DFT results

HfB2 (space group P6/mmm), Be on B's site by RPBE on r²SCAN geometries (remark: not checked against measurements; may not be converged with the cell's size) → Be impurity formation energy, referenced to bulk Be and bulk B 0.67 eV
hydroxylated anatase TiO2(001) at a terminal OH coverage of 4.7 nm⁻², Si atom (bonded to 3 H and N, and to O of the surface) of intact adsorbed trisilylamine, surface coverage 0.78 nm⁻² by HSE06 ΔSCF on r²SCAN+rVV10 geometries (remark: its lab check passed, but had no case like this; the real surface's full reconstruction is left out) → Si 2p3/2 binding energy (referenced to the vacuum level of the adsorbate-free surface, calibrated to one measured line) 106.74 eV